Simulation summary

r²SCAN run on Ti2NbRu6Al3 (P-3m1), (10-10) surface, 11.1 Å film finished: E_surf = 2.78 J/m2